DFT results

With r2SCAN+rVV10, we obtain for Gd,Ga-codoped polar orthorhombic (Pca2_1) Hf₀.₅Zr₀.₅O₂ with Gd on 3.12% and Ga on 3.12% of the cation sites and compensating vacancies on 1.56% of the O sites (fully relaxed Hf₁₅Zr₁₅GdGaO₆₃ supercell, one special quasi-random structure) an effective coordination number of Ga of 4.4, a mean bond length of Ga of 1.940 Å, an effective coordination number of O of 3.4 and a mean bond length of O of 2.132 Å.

With r2SCAN+rVV10, we obtain for wurtzite GaN co-doped with Ca (25% of cation sites) and Ti (25% of cation sites) (fully relaxed Ga₂₄Ca₁₂Ti₁₂N₄₈ supercell, one special quasi-random structure) an effective coordination number of Ga of 3.9, a mean bond length of Ga of 1.961 Å, an effective coordination number of Ca of 4.1, a mean bond length of Ca of 2.311 Å, an effective coordination number of Ti of 3.7 and a mean bond length of Ti of 1.917 Å.

With r2SCAN+rVV10, we obtain for layered hexagonal (held flat) GaN with Y on 16.7% of the cation sites (clamped to the wurtzite phase's (0001) plane at +2% biaxial strain, one quasi-random Ga40Y8N48 cell) an effective coordination number of Ga of 3.2, a mean bond length of Ga of 1.908 Å, an effective coordination number of Y of 4.4, a mean bond length of Y of 2.215 Å, an effective coordination number of N of 3.1 and a mean bond length of N of 1.928 Å.

With r2SCAN+rVV10, we obtain for wurtzite GaN co-doped with Be (16.7% of cation sites) and Sn (16.7% of cation sites) (fully relaxed Ga₃₂Be₈Sn₈N₄₈ supercell, one special quasi-random structure) an effective coordination number of Ga of 4.0, a mean bond length of Ga of 1.947 Å, an effective coordination number of Be of 3.9, a mean bond length of Be of 1.816 Å, an effective coordination number of Sn of 4.0 and a mean bond length of Sn of 2.045 Å.

With r2SCAN+rVV10, we obtain for polar orthorhombic (Pca21) ZrO₂ with Ga on 6.25% of the cation sites and Ta on 6.25% of the cation sites (fully relaxed Zr₂₈Ga₂Ta₂O₆₄ supercell, one special quasi-random structure) an effective coordination number of Ga of 5.5, a mean bond length of Ga of 2.014 Å, an effective coordination number of Zr of 6.6, a mean bond length of Zr of 2.139 Å, an effective coordination number of Ta of 6.4 and a mean bond length of Ta of 2.035 Å.

Calculations on zinc-blende-type GaN alloyed with Zn and Ti at cation fractions of 16.7% and 16.7%, respectively (fully relaxed Ga₃₂Zn₈Ti₈N₄₈ supercell, one special quasi-random structure) with r2SCAN+rVV10 yield an effective coordination number of Ga of 4.0, a mean bond length of Ga of 1.945 Å, an effective coordination number of Ti of 4.0, a mean bond length of Ti of 1.923 Å, an effective coordination number of Zn of 3.9 and a mean bond length of Zn of 2.020 Å.

With r2SCAN+rVV10, we obtain for anatase TiO2 with 1 Ga for Ti and 1 Sb for Ti in 8 formula units (lowest arrangement found, stress-free, space group P-42m) (remark: not checked against measurements) an effective coordination number of Ga of 5.9, a largest displacement of Ga from its ideal site of 0.00 Å, a mean bond length of Sb of 1.975 Å, a shortest bond of Sb of 1.960 Å, an effective coordination number of Sb of 6 and a largest displacement of Sb from its ideal site of 0.00 Å.

With r2SCAN+rVV10, we obtain for gallium-doped Hf₀.₅Zr₀.₅O₂, monoclinic P21/c polymorph, 6.25% cation-site substitution, 1.56% of O sites vacant as compensation (film constrained in plane to the (001) net of the polar phase, biaxially strained by +1%, own lowest-energy orientation, alloy modeled by one Hf₁₅Zr₁₅Ga₂O₆₃ SQS) an effective coordination number of Ga of 5.1, a mean bond length of Ga of 1.977 Å, an effective coordination number of Hf of 6.6, a mean bond length of Hf of 2.117 Å, an effective coordination number of Zr of 6.5 and a mean bond length of Zr of 2.123 Å.